DFT results

crystal  symmetry  system  theory  remark  result  lab value
tetragonal Cu<sub>3</sub>Ti<sub>5</sub>  P4/mmm  -  HSE06 hybrid DFT  -  E<sub>form</sub> -0.06 eV per atom  -
tetragonal PdPtRhNb  P4mm  -  HSE06 hybrid DFT  -  E<sub>form</sub> -0.45 eV per atom  -
Ca4PbBi2O2  Pmm2  -  LAK  -  E<sub>form</sub> -1.59 eV per atom  -
tetragonal MgFe<sub>2</sub>MnN  P4/mmm  +1% biaxial strain in the (001) plane  r2SCAN meta-GGA  doubtful: it relaxed to a cell whose proportions differ from the given one's by over 8%  density of states within about 0.2 eV of the Fermi energy 0.499 states/eV per atom; spin polarization ratio near the Fermi energy -77.86 %; largest atomic spin magnetic moment 3.264 μ_B; μ<sub>orb</sub> of the most magnetic element 0.038 μ_B; elastic strain energy 2.900 meV/atom; average in-plane stress (σ<sub>xx</sub> + σ<sub>yy</sub>)/2 (tensile > 0) 3.561 GPa  -
monoclinic VNbB<sub>2</sub>  P2<sub>1</sub>/m  P21/m order with 60% unlike pairs  MS-PBEl  doubtful: it includes the strain energy of another functional's geometry  energy per atom referenced to the Amm2 atomic arrangement 21.06 meV/atom  -
Sr4Cr3O10  I4/mmm  -0.8% biaxial strain in the (001) plane  r2SCAN meta-GGA  not the ground state  average volume per atom 11.9 Å^3/atom  -
cubic Ta<sub>2</sub>FeKO<sub>6</sub>  Fm-3m  -  MS2  not the ground state  calculated bandgap energy 0.00 eV  -
monoclinic GeO<sub>2</sub>  C2/m  -  HSE06 hybrid DFT  -  calculated direct gap E<sub>g</sub>,dir 5.599 eV  GeO2 (rutile, P42/mnm): band gap = 4.68 eV
tetragonal Cu<sub>2</sub>RhTi  I4/mmm  +3% uniaxial strain along [100], other dimensions held  r2SCAN-L  -  density of states within about 0.2 eV of the Fermi energy 0.449 states/eV per atom; average electron speed at the Fermi level 3.622 10⁵ m/s  -
trigonal ScMnSb<sub>2</sub>  P-3m1  -  r2SCAN meta-GGA  -  elastic constant C<sub>12</sub> 41.87 GPa; elastic constant C<sub>13</sub> 46.27 GPa; elastic constant C<sub>33</sub> 108.2 GPa; elastic constant C<sub>44</sub> 51.23 GPa; largest atomic spin magnetic moment 4.085 μ_B; Poisson's ratio (Hill) 0.267  -
MnN2Se2  P-3m1  +3% biaxial strain in the (0001) plane, other dimensions held  DFT (PBEsol)  -  largest atomic spin magnetic moment 3.110 μ_B  -
tetragonal GeSe<sub>2</sub>  I-42d  +0.8% biaxial strain in the (001) plane  rVV10  doubtful: it relaxed to a cell whose proportions differ from the given one's by over 8%  average electron effective mass 0.51 m_e  -
trigonal Y<sub>2</sub>AsSb  P3m1  -  r2SCAN+rVV10  doubtful: it includes the strain energy of another functional's geometry  E<sub>form</sub> -1.55 eV per atom  -
Fe2TlS2  I4/mmm  -  MS-PBEl  -  average volume per atom 17.5 Å^3/atom  -
rhombohedral TaLaPb<sub>2</sub>O<sub>6</sub>  R-3  -  HSE06+BSE  -  index of refraction n at a wavelength of 589 nm accounting for electron-hole attraction 2.576  -
tetragonal NbRb<sub>2</sub>Br<sub>2</sub>I<sub>4</sub>  I4/mmm  -  vdW-DF3-opt2  -  average volume per atom 37.0 Å^3/atom  -
hexagonal PdSe<sub>2</sub>  P6<sub>3</sub>/mmc  -  vdW-DF2  -  density of states within about 0.2 eV of the Fermi energy 0.787 states/eV per atom; E − E_1T 239.5 meV/atom  -
rhombohedral Ga<sub>3</sub>ZnCu<sub>4</sub>  R-3m  -  r2SCAN meta-GGA  -  average volume per atom 13.0 Å^3/atom  -
tetragonal Al<sub>3</sub>CuCo<sub>3</sub>Ru  P4mm  -  BLYP  -  calculated bandgap energy 0.00 eV  -
orthorhombic Pt<sub>4</sub>Rh<sub>3</sub>  Immm  -1.2% uniaxial strain along [001]  r2SCAN meta-GGA  -  unit-cell edge length a 2.755 Å; b-axis length 3.899 Å; cell length c 19.03 Å; D<sub>calc</sub> 17.70 g/cm³; average nearest-neighbour interatomic distance 2.701 Å; shortest Rh–X distance (X in the first shell) 2.695 Å  -
NaIrS2  P-3m1  -  HISS  -  elastic constant C<sub>13</sub> 40.14 GPa; elastic constant C<sub>33</sub> 107.7 GPa; elastic constant C<sub>44</sub> 29.91 GPa; Poisson's ratio (Hill) 0.267; longitudinal sound speed in the polycrystalline material 4.743 km s⁻¹; transverse elastic wave velocity in the polycrystal 2.673 km s⁻¹  -
rhombohedral CuAcF<sub>6</sub>  R-3m  -  DFT (PBEsol)  not the ground state  net magnetization 0.25 μB/atom  -
tetragonal PdPtRhW  P4mm  -  r2SCAN meta-GGA  -  density of states within about 0.4 eV of the Fermi energy 0.755 states/eV per atom  -
tetragonal Ni<sub>5</sub>PdPtCo  P4/mmm  -  TM  -  calculated bandgap energy 0.00 eV  -
Ni4Sn3Sb  Cm  -  r2SCAN meta-GGA  -  density of states within about 0.4 eV of the Fermi energy 0.451 states/eV per atom; energy per atom referenced to the Pmm2 atomic arrangement -1.832 meV/atom  -
SrAgO2  Cmmm  -  r2SCAN meta-GGA  -  density of states within about 0.2 eV of the Fermi energy 0.181 states/eV per atom  -
rhombohedral Pb<sub>2</sub>RuCaO<sub>6</sub>  R3  R3 order with 43% unlike pairs  r2SCAN+rVV10  -  density of states within about 0.4 eV of the Fermi energy 0.175 states/eV per atom; spin polarization ratio near the Fermi energy 56.96 %; largest atomic spin magnetic moment 1.459 μ_B  -
cubic NiFeTaTi  F-43m  -  DFT (PBEsol)  without LO-TO splitting  highest-frequency Γ mode without LO–TO splitting 251 1/cm  -
tetragonal BiLaS  P4/nmm  -0.8% biaxial strain in the (001) plane  r2SCAN meta-GGA  doubtful: the k-mesh, or the interpolation on it, may be too coarse  density of states within about 0.2 eV of the Fermi energy 0.073 states/eV per atom  -
trigonal Ti<sub>2</sub>ScSrBa<sub>2</sub>O<sub>9</sub>  P-3m1  -  mBEEF  -  density of states within about 0.4 eV of the Fermi energy 0.516 states/eV per atom  -
tetragonal In<sub>3</sub>WV<sub>4</sub>  P4/mmm  -  DFT (PBEsol)  -  D<sub>calc</sub> 9.379 g/cm³; average nearest-neighbour interatomic distance 2.733 Å; unit-cell edge length a 3.132 Å; cell length c 13.22 Å; V-site bond distance averaged over the first neighbor shell 2.881 Å  -
monoclinic La<sub>3</sub>GeS<sub>2</sub>  C2/m  C2/m order  r2SCAN meta-GGA  -  E<sub>form</sub> -2.01 eV per atom  -